{"formula": "Hf₃Te₂Se₄(0001)", "sg": "P31m, #157", "xc": "r2SCAN+rVV10", "surface energy γ [J/m2]": 0.1}
{"formula": "Cu₂MgTiO₄", "sg": "C2/m, #12", "xc": "r2SCAN+U", "V/N [Å³/atom]": 11}